DFT results

Q: What does SevenNet-0 (machine-learned potential) give for BaBF5 (space group Pmn2_1, #31)?
A: The volume per atom is 14.4 A^3/atom.

Q: What does HSE06 hybrid DFT give for CuAg5As2S8 (space group C2, #5) (pressurized to 1.5 GPa)?
A: The volume per atom is 21.6 A^3/atom.

Q: What does r2SCAN meta-GGA give for intermetallic BaRh2Sn (space group R-3m, #166) (remark: doubtful)?
A: The lattice constant c is 16.77 Å.

Task: estimate the DFT (PBEsol) result for intermetallic Mn2PbAl (space group P4/mmm, #123).
Answer: elastic stiffness constant C33 86.75 GPa and elastic stiffness constant C44 -1.92 GPa